compound & symmetry & functional & result \\
\hline
Ti1 V1 W2 & F$\bar{4}$3m & DFT-r2SCAN & D(E$_{F}$) with spin-orbit interaction 0.76 per eV per atom; E$_{coh}$ (SOC) 6.15 eV/atom \\
Bi1 Ge2 La6 & Immm & DFT-r2SCAN & D(E$_{F}$) with spin-orbit interaction 0.72 per eV per atom \\
In1 Np1 O6 Tl2 & Fm$\bar{3}$m & DFT-r2SCAN & D(E$_{F}$) with spin-orbit interaction 0.31 per eV per atom \\
Al1 Ir4 Ti3 & Pmma & DFT-r2SCAN & D(E$_{F}$) with spin-orbit interaction 0.73 per eV per atom; E$_{coh}$ (SOC) 6.32 eV/atom \\
La1 Ni2 P1 Sn1 & P4/nmm & DFT-r2SCAN & D(E$_{F}$) with spin-orbit interaction 0.58 per eV per atom \\
Nb2 Pt1 Ru1 & P4/mmm & DFT-r2SCAN & D(E$_{F}$) with spin-orbit interaction 0.79 per eV per atom; E$_{coh}$ (SOC) 6.46 eV/atom \\
Ag1 Au3 Zn8 & Fmmm & DFT-r2SCAN & D(E$_{F}$) with spin-orbit interaction 0.31 per eV per atom \\
Mo3 N1 Ni1 Pt1 & P2$_{1}$3 & DFT-r2SCAN & D(E$_{F}$) with spin-orbit interaction 0.30 per eV per atom \\
Sn1 Zn2 & Cmcm & DFT-r2SCAN & D(E$_{F}$) with spin-orbit interaction 0.31 per eV per atom \\
P1 Sb1 Sc2 & R$\bar{3}$m & DFT-r2SCAN & D(E$_{F}$) with spin-orbit interaction 0.18 per eV per atom \\
LaAu2Ga3 & P6/mmm & DFT-r2SCAN & D(E$_{F}$) with spin-orbit interaction 0.30 per eV per atom \\
Np3 P6 Sc1 U2 & C2/m & DFT-r2SCAN & D(E$_{F}$) with spin-orbit interaction 0.70 per eV per atom \\